{"compound": "Si_2O≡Si• dangling bond with added OH, near the HfSiO4/Si(001) interface", "system": "0.7 Å into the Si from interface 1, the upper (001) face of Si against HfSiO4", "method": "r2SCAN", "remark": "one site in one model; shallow levels aren't counted; a lower structure may be missing", "stable charge state throughout the Si band gap [e]": 0.00}
{"compound": "O vacancy with added H and OH near the interface of SiO2 on Si(001) (model 3)", "system": "5.6 Å into the amorphous SiO2 from interface 1", "method": "r2SCAN", "remark": "one site in one model; shallow levels aren't counted; a lower structure may be missing", "stable charge state throughout the Si band gap [e]": 0.00}